DFT results

| Crystal | Symmetry | Case | Theory | Remark | Result |
|---|---|---|---|---|---|
| ordered RaSr0.5Ca0.5Br4 | No. 12 | - | optB86b-vdW | - | cell volume per atom 35.6 Å^3/atom |
| Li2 Na1 S4 Ta1 | No. 111 | biaxial ε_∥ = +3%, (001) plane | GW (G₀W₀@HSE06) | - | calculated band gap E_g 6.01 eV |
| Cd4Zn2Se5Te | P3m1 | - | PET-OMat-S (machine-learned potential) | - | single-crystal elastic constant C44 14.72 GPa; Voigt-Reuss-Hill Poisson ratio ν_VRH 0.337; speed of sound (longitudinal, polycrystalline) 3.526 km/s; isotropic aggregate V_S 1.748 km/s; Debye temperature from elastic wave velocities 190.5 K |
| W3Ta2C5 | P-6m2 | on the lattice of W3Mo2C5 | DFT-r2SCAN | - | N(E) within ~0.2 eV of E_F 0.386 states/eV per atom |
| ordered Ga0.5Al0.5Sb | No. 11 | - | DFT-r2SCAN | - | average electron effective mass 0.20 m_e |
| Al1 Ga1 Te3 | No. 36 | - | rSCAN | doubtful: it includes the strain energy of another functional's geometry | formation energy -0.44 eV per atom |
| AuAsO4 | I-4 | - | MACE-MPA-0 (machine-learned potential) | - | frequency of the lowest Γ-point optical mode (negative values denote imaginary frequencies) 152.4 cm^-1 |
| Al1 Bi5 Ga5 P1 | No. 156 | - | DFT-r2SCAN | without LO-TO splitting | top zone-centre optical mode 326 cm^-1 |